First-principles data

formula, space group, theory, result
Be₃Sc₂F₁₂, "R3̄c, rhombohedral", PBE0, calculated lowest direct bandgap 10.27 eV; volumetric mass density 2.22 g/cm3; energy relative to competing phases 2 meV per atom
W₄Al, "R3̄m, rhombohedral", DFT-PBE, magnetic moment 0.00 μB per atom
spinel ZnGa₂O₄, "Fd3̄m, cubic", an optimally tuned hybrid with spin-orbit coupling, calculated energy band gap 5.30 eV
ZnZrF₆, "R3̄, rhombohedral", DFT-r2SCAN, bulk modulus B_0 13 GPa
Sc2FeGa8, P4/mmm, DFT-r2SCAN, E_form -0.41 eV atom⁻¹
NbWSi, "Pnma, orthorhombic", DFT-PBE, average volume per atom 15.7 Å³ per atom
RePdPt₇Pb, "I4/mmm, tetragonal", DFT-r2SCAN, average volume per atom 15.8 Å³ per atom
Li₄ZrS₄, "C2/m, monoclinic", DFT-r2SCAN, calculated lowest direct bandgap 1.57 eV
ThIn, "Cmcm, orthorhombic", DFT-r2SCAN, volumetric mass density 9.49 g/cm3; energy relative to competing phases 24 meV per atom; cohesive energy per atom 4.56 eV atom⁻¹; N(E_F) 0.84 per eV per atom
Mo3Ru2B2C2, R3m, DFT-r2SCAN, magnetic moment 0.00 μB per atom
NaOH·2H₂O, "Cm, monoclinic", r²SCAN+rVV10, volumetric mass density 1.52 g/cm3; energy relative to competing phases 27 meV per atom; cohesive energy per atom 3.57 eV atom⁻¹
Zr₆CuPb, "Fm3̄m, cubic", DFT-r2SCAN, magnetic moment 0.00 μB per atom